nickel ferrite (NiFe₂O₄) (No. 24) by r²SCAN+U → largest atomic magnetic moment 3.97 μ_B, magnetization 0.32 T, energy by which FM order is favored over the best competing order -185.4 meV per magnetic atom [measured: NiFe2O4 (Fd-3m): ordered moment 4.73 μB (for Fe, octahedral site, neutron diffraction), saturation magnetisation 0.335 T]
Nb₅Co₄Ge (No. 8) by r²SCAN (remark: the magnetic order is undecided) → largest atomic magnetic moment 1.89 μ_B, magnetization 0.26 T, unsigned degree of spin polarisation at EF 0.00 %, energy by which FM order is favored over the best competing order -7 meV per magnetic atom
FeNi₂Ge₂As (No. 62) by GGA-PBEsol → largest atomic magnetic moment 0.79 μ_B, magnetization 0.00 T, unsigned degree of spin polarisation at EF 0.00 %, energy by which FM order is favored over the best competing order -11 meV per magnetic atom
TiGeO₂ (No. 65) by r²SCAN+U (remark: the magnetic order is undecided) → largest atomic magnetic moment 0.19 μ_B, magnetization 0.01 T, unsigned degree of spin polarisation at EF 13 %